First-principles data

Formula & Space group & Theory & Enthalpy of formation [eV/atom] \\
\hline
Ir3 K1 O6 & P-31m, No. 162 & r²SCAN & -0.9 \\
Sb1 Sc1 Ti1 & P4/nmm, No. 129 & r²SCAN & -0.8 \\